Crystal  Symmetry  Method  Remark  net magnetic moment μ [μ_B/atom]
BeGeP2  Pna21  DFT (r2SCAN)  -  0.00
ScIr3B  Pbam  DFT (r2SCAN)  -  0.00
LiBa2GaP2Se  I-4m2  DFT (r2SCAN)  -  0.00
Li3N  Pm-3m  DFT (r2SCAN)  -  0.00
GdScS3  Pnma  DFT (r2SCAN)  the magnetic order is undecided  0.00
CoMn5S4  Pmm2  DFT (r2SCAN)  the magnetic order is undecided  0.81
ordered Cd0.15Zn0.85O  P-4  hybrid DFT (HSE06)  -  0.00
Sr6Mn5O16  Cmce  r2SCAN+U  -  0.00
Ti2Ru4BeSi  I41/amd  DFT (r2SCAN)  -  0.00
CaTiO3  Pna21  DFT (r2SCAN)  -  0.00
ScNiIn  P-62m  DFT (LDA)  -  0.00
2H-WSe2  P63/mmc  r2SCAN+rVV10  -  0.00
FeCo4Al3  P4/mmm  DFT (r2SCAN)  the magnetic order is undecided  0.68
MgIn4P4Te  Imm2  r2SCAN+rVV10  -  0.00
SnO  P213  DFT (r2SCAN)  -  0.00
Zn2AsBr  I-42d  HSE06+D3  -  0.00
AcRh3O6  C2/m  DFT (r2SCAN)  -  0.00
Ag3Sn2Si3P6  I-43m  DFT (r2SCAN)  -  0.00
Ca2ScIn2GaO8  Cm  hybrid DFT (HSE06)  -  0.00
ZrMnCo4ZnSn  P4/mmm  DFT (r2SCAN)  -  0.00
SrMgBeAl2N4  P2/m  hybrid DFT (HSE06)  -  0.00
Nb5S4  I4/m  DFT (r2SCAN)  -  0.00
ordered W0.25Mo0.75S2  Pmmn  HSE06+D3  -  0.00
Ac2CTe  R-3m  DFT (r2SCAN)  -  0.00